When heavily lanthanum-doped In<sub>2</sub>O<sub>3</sub> (Ia-3) with 6.25% indium-site substitution (1.9×10²¹ cm⁻³) (periodic array of neutral dopants, site beside 6 O, at the undoped r2SCAN lattice, site symmetry 2) is calculated with r²SCAN (remark: not checked against measurements; another form is close in energy, and other methods may prefer it), the linear lattice strain per dopant density is 4.05 Å³ and the calculated change in the band gap from the dopants' lattice strain alone is -0.131 eV.
We ran r²SCAN on crystalline Si<sub>3</sub>Ge (P-4m2) with 2.5×10²⁰ cm⁻³ of B impurities at 0.694% Si-site occupancy (ordered alloy, periodic array of neutral dopants, site beside 4 Si, at the undoped r2SCAN lattice, site symmetry -42m) (remark: not checked against measurements; another form is close in energy, and other methods may prefer it) and found that its linear lattice strain per dopant density is -6.17 Å³ and its calculated change in the band gap from the dopants' lattice strain alone is -0.013 eV.